Calculated properties

According to DFT (r2SCAN), an In atom (bonded to 6 O; 3.71 Å from the defect) at an O vacancy (charge 0; the missing O was bonded to 1 In and 2 Zn; nearest metals In at 1.7 Å, Zn at 1.7 Å, Zn at 2.6 Å, In at 3.5 Å and In at 3.6 Å) in amorphous In-Zn-O with In:Zn = 5:1 (remark: not checked against measurements; a learned potential made the glass; with the core hole its sign may differ) has an initial-state contribution to the In 1s binding energy shift from the average over In atoms in the defect-free film of 0.25 eV and an initial-state In 1s core-level binding energy shift relative to the same atom in the defect-free structure of -0.13 eV. According to ωB97X-D3(BJ), gaseous W(CO)5(NH3)⁻ (doublet, anion of: amminepentacarbonyltungsten) has a Hirshfeld spin pop. per CO ligand (max) of 0.19 and a Hirshfeld spin on the ammonia ligand of 0.21. At the r2SCAN+rVV10 level, the reaction NH2* → NH* + H* (decomposition of an adsorbed fragment; the group's H moves to a surface C atom that is two bonds from its site) at two neighbouring top atoms (C-NH2 and bare C) on 4H-SiC(000-1) with all other sites capped by H (0.98 nm² cell) (remark: this method missed its lab check on barriers) shows a barrier height of 1.18 eV and a reverse barrier height E<sub>b</sub>,rev of 1.55 eV. According to ωB97X-D3(BJ), gaseous AlHCl⁺ (singlet, cation of: chlorohydridoaluminium) has a harmonic vibrational frequency of mode 1 of 4 (ascending order) of 402 cm^-1, a harmonic vibrational frequency of mode 2 of 4 (ascending order) of 402 cm^-1, a harmonic vibrational frequency of mode 3 of 4 (ascending order) of 652 cm^-1 and a harmonic vibrational frequency of mode 4 of 4 (ascending order) of 2115 cm^-1. At the rev-vdW-DF2 level, gaseous C10H30O3Si7 (SMILES C[Si]12O[Si]3(C)[Si](C)(C)[Si](C)(O1)[Si](C)(C)[Si](C)(O2)[Si]3(C)C) (from the crystal with space group C2/m, 2 formula units per primitive cell) shows a net dipole moment of 2.04 D, an average Si–O bond length of 1.674 Å, an average Si–C bond length of 1.889 Å and a mean Si-Si bond length of 2.367 Å. According to LC-ωPBE-D3(BJ)/SMD//B3LYP-D4, the aqueous cleavage of the Si-O bond of Si(CH3)3-OSi(OH)3 (a cluster model of a silylated oxide or low-k film) by water (helped by ethylenediamine) (3 further explicit waters, etchant at 1 mol/L, associative path) (remark: this method missed its lab check) has a G<sub>rel</sub> of the reactant complex (RC) at 25 °C, with the infinitely separated reactants set to zero of 0.5 kJ/mol, a ΔG of TS1 for Si-O bond formation at 25 °C with respect to the separate reactants of 87.6 kJ/mol, a ΔG of the adduct intermediate with respect to the separate reactants at 25 °C of 73.9 kJ/mol, a Gibbs energy of the Si–O cleavage transition state (TS2) at 25 °C measured from the reactants at infinite separation of 77.7 kJ/mol and a Gibbs free energy of the product complex relative to the separated reactants at 25 °C of 15.7 kJ/mol. At the r2SCAN on r2SCAN+rVV10 geometries level, a Cl atom (bonded to B; accepting an H bond from N; one of 3 alike) of intact adsorbed BCl3 on β-Si<sub>3</sub>N<sub>4</sub>(0001) surface with 6.0 NH<sub>2</sub> and 6.0 NH groups per nm² (coverage 0.67 per nm²) shows a Cl Bader charge (ground state) of -0.73 e, a QTAIM charge of Cl in the presence of the core hole, including the hole's charge of 0.03 e, a Bader electrons gained by the adsorbate upon core-hole creation (overestimates the charge transfer) of 0.12 and a spread of initial-state Cl 2p3/2 binding-energy shifts over like sites (maximum minus minimum) of 0.22 eV. At the r2SCAN ΔSCF level, an O atom (neighbours In at 2.09 Å (which has 4 O), In at 2.31 Å (4 O), In at 2.31 Å (6 O), In at 2.43 Å (6 O); 2.53 Å from the defect) at an O vacancy holding one H (charge +1; as H on metal; the missing O was bonded to 2 In and 2 Zn; nearest metals Zn at 1.9 Å, In at 2.0 Å, In at 2.2 Å, Zn at 2.4 Å and Zn at 3.0 Å) in amorphous multicomponent oxide with In, Ga and Zn cations in a mole ratio of 5:1:6 (remark: not checked against measurements; a learned potential made the glass; without the cell's charged background, about 0.2 eV higher per unit of positive charge) shows an O 1s chemical shift in binding energy, referenced to the average of all O sites in the defect-free film of 0.13 eV. At the transition-state theory on optB88-vdW//r2SCAN+rVV10 level, tricarbonyl(cycloheptatriene)molybdenum adsorbed on a full inhibitor layer of butylphosphonic acid (bound by BuPO3H2 + OH* → PC4H10O3* + H2O; 3.4 per nm²), less one molecule per cell, on amorphous SiO<sub>2</sub> with 4.1 OH/nm² (1.45 nm² cell, gas at 10 Pa) (remark: not checked against measurements; one patch of a glass that a learned potential made; the slab has a lower form; with estimated vibrations) shows a log10 θ<sub>eq</sub> of the intact molecule at 250 °C, neglecting reactions of -5.0. According to rev-vdW-DF2//r2SCAN+rVV10, an inhibitor layer of (dimethylamino)dimethyl(octyl)silane (bound by SiMe2(nOct)(NMe2) → SiC11H26N* + CH3*) on bare W(110) surface (1.48 nm² cell) (remark: r2SCAN+rVV10 missed its lab check on layers' densities and losses; this form may be reached only by further steps) has a saturation packing density, limited by available sites or by a loss of over 1.6 eV in energy gain relative to the first molecule of 1.3 molecules per nm². According to r2SCAN+rVV10, an isolated slab with 6 metal-atom layers built from bulk antipolar Pbca ZrO<sub>2</sub> in the (010) orientation (indexed on a 10.1 × 5.3 × 5.1 Å cell, with 2 H2O taken up on each face per 51 Å² cell) (remark: not checked against measurements; sensitive to the arrangement of H) has a vacuum-level difference ΔE<sub>vac</sub> between the two sides (absolute value) of 0.00 eV and a Δ(E<sub>vac</sub> − E<sub>VBM</sub>) relative to the bare film (bulk VBM, mean of the two faces) of -1.71 eV. According to HSE06 on r2SCAN geometries, an O atom (bonded to 1 In, 1 Ga and 1 Zn; to 1 In, 1 Ga and 2 Zn without the defect; 2.72 Å from the defect) at an O vacancy (charge 0; the missing O was bonded to 2 In and 1 Zn; nearest metals In at 1.6 Å, In at 1.7 Å, Zn at 2.2 Å, Ga at 3.2 Å and Zn at 3.3 Å) in amorphous InGaZnO4 of low density (5.24 g/cm³) (remark: such values missed their lab check; a learned potential made the glass) has a ¹⁷O quadrupolar coupling constant C_Q of 4.61 MHz.